Simulation summary

the gas-phase reaction Ca(tfac)2 → Ca(tfac) + tfac, tfac: trifluoroacetylacetonato
functional: a collision-limit estimate on CCSD(T)//PBE0-D3(BJ)
remark: not checked against measurements
log10 of an upper bound on the high-pressure rate constant in s⁻¹ (200 °C): -38.4
log10 of an upper bound on the high-pressure rate constant in s⁻¹ (300 °C): -28.1
log10 of an upper bound on the high-pressure rate constant in s⁻¹ (400 °C): -20.8

H/Si(111) at a coverage of one H on every top-layer Si atom, etch step (*Si)GeH2(OH) → *Si(OH) + GeH2(g) (GeH2 leaving), simulation cell of 1.15 nm²
functional: HSE06-D3(BJ)//r²SCAN+rVV10
remark: r2SCAN+rVV10 missed its lab check on barriers; the products lie above the transition state; the saddle covers only part of the step
activation barrier: 1.32 eV
overall barrier (largest rise from any state to a later one, desorption included): 1.77 eV

α-Al2O3 (R-3c), P on O's site, in its lowest form at each charge
functional: r2SCAN
remark: not checked against measurements
lowest principal value of the elastic dipole (positive if it expands the crystal) (charge +1, Fermi level at the valence band top): 13.5 eV
middle principal value of the elastic dipole (positive if it expands the crystal) (charge +1, Fermi level at the valence band top): 25.2 eV
highest principal value of the elastic dipole (positive if it expands the crystal) (charge +1, Fermi level at the valence band top): 39.9 eV

initially bare C-type (bixbyite) In2O3(111) after HBr adsorption to a surface coverage of 10.1 per square nanometer, reaction HBr(g) → HBr(surface, split or whole), surface area of 1.78 nm² per cell
functional: HSE06//r²SCAN+rVV10
remark: not checked against measurements; a rebuilt layer, which a real surface needn't reach
mean reaction energy (from zero up to this coverage): -1.29 eV
mean reaction energy (from 6.8 per nm² up to this coverage): -0.66 eV

epsilon-InAu3, axes labelled so that a is shorter than b
functional: r2SCAN
remark: not checked against measurements
ballistic conductance per area (across the (111) plane): 0.803 ×10¹⁵ S/m²
ballistic conductance per area (mean over all planes): 0.797 ×10¹⁵ S/m²

amorphous indium-gallium oxide (1:2 In:Ga), O atom (bonded to 1 In and 2 Ga; 2.72 Å from the defect) at an O vacancy holding two H (charge +2; as one H on metal and a hydroxyl; the missing O was bonded to 4 Ga; nearest metals Ga at 1.8 Å, Ga at 2.0 Å, Ga at 2.2 Å, Ga at 2.2 Å and Ga at 3.3 Å)
functional: HSE06 on r²SCAN geometries
remark: such values missed their lab check; a learned potential made the glass
quadrupole coupling C_Q of ¹⁷O: 5.07 MHz

hydrogen abstraction from NH3* by hfac* yielding NH2* and Hhfac* on the (211) face of iridium, Hhfac: hexafluoroacetylacetone (enol), hfac: hexafluoroacetylacetonate
functional: harmonic transition-state theory on optB88-vdW//rev-vdW-DF2
remark: the same calculation in rev-vdW-DF2 missed its lab check on barriers
log10 of the backward rate constant in s⁻¹ (300 °C, per site at unit coverages): 2.4

methylated silica glass (SiCOH) with three Si atoms for every two methyl groups (simulation cell Si27C18O45H54), one CH4 molecule, in the limiting constriction of one cell, whose centre lies 1.98 Å from the nearest atom of the undistorted network, shortest contact 2.02 Å for H···H
functional: r²SCAN on r²SCAN+rVV10 geometries
remark: not checked against measurements; the glass is a bond-switching model; one of the path's saddles is unconfirmed, so the barrier may be too low
barrier to permeation (highest point of the easiest path through the glass, relative to the free gas): 0.22 eV
barrier to diffusion (highest point of the easiest path through the glass, relative to the lowest site): 0.31 eV